Computed values

DFT-r2SCAN predicts that the (010) surface of Cs2In2As2O [C2/m] (10.8 Å film) has an electron affinity of 2.78 eV. DFT-HSE06 gives the (001) surface of tetragonal AlSb [#136] (10.9 Å thick film) an ionization potential of 5.21 eV. When AlSb (phase not stated) is measured, the ionisation energy is 5.22 eV (photothreshold). DFT-PBEsol gives orthorhombic AuCu4Mg3Zn [#42] an E_f of -0.12 eV atom⁻¹. r2SCAN+D3(BJ) gives trigonal La2H2Cl3I [#156] a calculated widest gap in the density of states around EF of 3.580 eV and a calculated energy of the lowest unoccupied state relative to the highest occupied state of 3.580 eV. DFT-r2SCAN predicts that In substituting for Ga (4-fold site) in YRh2Ga2 [Cmme] (1 in 12) has a ΔE_sub of 0.61 eV. DFT-PBEsol gives the (001) surface of orthorhombic In4GeS3 [#59] (8.5 Å thick film) a mean density of states in a window of roughly ±0.2 eV centred on EF of 0.171 states/eV per atom. DFT-r2SCAN gives the C_N defect in tetragonal MgY2AlN [#123] (1 out of 8) a ΔE_sub of 2.66 eV. DFT-PBEsol predicts that a neutral Si interstitial in Si5C [P2/m] (24-atom cell) has a mean density of states in a window of roughly ±0.4 eV centred on EF of 0.168 states/eV per atom. PBEsol+DMFT gives rhombohedral HfZr2V2N5 [#166] (remark: not the ground state) a highest long-lived on-site d-electron moment in the paramagnetic (PM) phase of 1.691 μB and a largest instantaneous d-electron local moment of 2.289 μB. PBEsol+D3(BJ) gives monoclinic SnSi5N8 [#6] a mean atomic volume of 11.2 Å3/atom. MS-PBEl predicts that a neutral Fe-on-Sn antisite in Hf2Fe3Sn [P63/mmc] (36-atom cell) has a mean density of states in a window of roughly ±0.4 eV centred on EF of 0.592 states/eV per atom, a near-EF spin polarization of -15.74 %, a total magnetic moment per cell of 30.17 μB and a maximum local spin moment of 2.516 μB. DFT-PBEsol predicts that orthorhombic Fe2Co [#69] has an a-axis length of 2.787 Å, a lattice parameter b of 3.970 Å, a cell length c of 11.88 Å, a theoretical density of 8.625 g/cm3, a mean nearest-neighbour (NN) spacing of 2.413 Å and a minimum interatomic distance of 2.413 Å. PET-OMat-S (machine-learned potential) gives tetragonal La2YSn [#123] a polycrystalline shear modulus in the Voigt-Reuss-Hill approximation of 23.24 GPa, a Hill-averaged Young's modulus of 59.10 GPa, an elastic tensor component C11 of 65.50 GPa, an elastic tensor component C12 of 23.21 GPa, an elastic tensor component C13 of 35.91 GPa and an elastic tensor component C33 of 69.99 GPa. HISS+SOC predicts that the (010) surface of monoclinic Ga5PAs3Sb [#8] (6.0 Å thick film) has an ionization potential of 5.59 eV. DFT-HSE06 predicts that the (110) surface of tetragonal MgW4Ir5 [#123] (5.9 Å thick film) (remark: doubtful) has a mean density of states in a window of roughly ±0.2 eV centred on EF of 0.513 states/eV per atom. rVV10 gives a neutral Mn vacancy in MgMn2Cl6 [C2/m] (36-atom cell) (remark: not the ground state) a total magnetic moment per cell of 33 μB and a maximum local spin moment of 4.461 μB.